Computed values

Q: What does PBEsol give for RuSn4P4 (space group P1)?
A: The frequency of the lowest Γ-point optical mode (negative values denote imaginary frequencies) is 86.07 cm-1.

Q: What does r²SCAN give for Hf2N2S (space group #164) (+2.25% [0001] uniaxial strain, lateral dimensions fixed)?
A: The average nearest-neighbor distance is 2.255 angstrom, the shortest S–neighbor distance in the first coordination shell is 2.838 angstrom and the maximum distance from S to its first-shell neighbors is 3.166 angstrom.

Q: What does PET-OMat-S (machine-learned potential) give for CaSn3Se4 (space group #65)?
A: The cell volume per atom is 27.8 Å³ per atom.

Q: What does r²SCAN give for WAu3 (space group #47)?
A: The frequency of the lowest Γ-point optical mode (negative values denote imaginary frequencies) is 49.71 cm-1.